Calculated properties

Formula & Case & Theory & Remark & ⁷¹Ga C_Q [MHz] & Asymmetry parameter η of the electric field gradient tensor \\
\hline
amorphous InGaZnO4 cooled from the melt at 270 K/ps & Ga atom (with a share of the trapped electrons; neighbours O at 1.84, 1.97 and 1.98 Å; nearest metal In at 2.93 Å; 1.61 Å from the defect) at an O vacancy (charge 0; the missing O was bonded to 1 In, 1 Ga and 1 Zn; nearest metals Ga at 1.6 Å, In at 2.4 Å, Zn at 2.5 Å, Zn at 2.8 Å and In at 3.0 Å) & DFT (r2SCAN) & such values missed their lab check; a learned potential made the glass; it may ionize in a larger cell & -18.0 & 0.46 \\